Calculated properties

Crystal	Symmetry	Method	Result
Zr3PbK2O8	#160	r2SCAN meta-GGA	energy separation between the two highest valence bands 0.42 eV
Ni3TlK2F12	#166	r²SCAN+U	mean atomic volume 15 Å³ per atom
Ta3SnS6	#193	r2SCAN meta-GGA	reflectance (λ = 450 nm) 35 %; reflectance (λ = 550 nm) 33 %; reflectance (λ = 633 nm) 37 %; reflectance (λ = 650 nm) 37 %
Sn2RuLa3	#62	r2SCAN meta-GGA	electric field gradient V_zz at Ru 12.0 ×10²¹ V/m²; (V_xx − V_yy)/V_zz at the Ru site 0.86; Ru quadrupolar coupling magnitude 134 MHz; highest zero-field quadrupole resonance frequency of the Ru nuclei 36.2 MHz
Zr2CoAl3	P63/mmc	r2SCAN meta-GGA	400–700 nm absorption cross section per volume of a sphere in water in the small-particle limit 14 μm²/μm³; 700–1350 nm absorption cross section per volume of a sphere in water in the small-particle limit 5.1 μm²/μm³
Eu2SrI6	#162	r²SCAN+SOC	spin contribution to the magnetization 0.40 T
TiTa(PO4)3	R3c	HSE06 hybrid DFT	computed E_g^dir 4.76 eV; computed band-gap energy (incl. SOC) 4.74 eV; computed lowest direct bandgap including spin-orbit interaction 4.74 eV
AgCuIrF6	P42nm	HSE06 hybrid DFT	computed E_g^dir 1.28 eV
SnNiCe	#62	r2SCAN meta-GGA	ρλ product along the least favorable axis 42.4 ×10⁻¹⁶ Ω m²
CoRh3	P-6m2	r2SCAN meta-GGA	interband ε_2 at 3 eV 17; interband ε_2 at 5 eV 5.1
Ag2Cu15La2	#166	r2SCAN meta-GGA	reflectance (λ = 450 nm) 53 %; reflectance (λ = 550 nm) 58 %; reflectance (λ = 633 nm) 66 %; reflectance (λ = 650 nm) 69 %
CrNb	#221	r2SCAN meta-GGA	mean Bader basin volume V_Bader of Nb 15.9 Å3; mean Bader basin volume V_Bader of Cr 14.1 Å3
Am2Ti2O5S2	I4/mmm	HSE06 hybrid DFT	computed E_g^dir 0.79 eV
LuPS4	P21/c	r²SCAN+rVV10	effective mass of electrons 1.00 mₑ
C10H17NO5S	#5	r²SCAN+rVV10	effective mass of electrons 3.40 mₑ
SnPr2S5	#55	r2SCAN meta-GGA	electric field gradient V_zz at Sn 3.70 ×10²¹ V/m²; (V_xx − V_yy)/V_zz at the Sn site 0.20